Simulation summary

[r2SCAN meta-GGA] ScInGaCrO6 [R3]: incompressibility = 205 GPa